r²SCAN gives monoclinic BiS5Sc3Se (P21/m, monoclinic) a computed minimum direct band gap of 1.756 eV.
GGA-PBEsol predicts that rhombohedral HgPb2S4Zn (R3m, rhombohedral) has a ΔH_f of -0.35 eV atom⁻¹.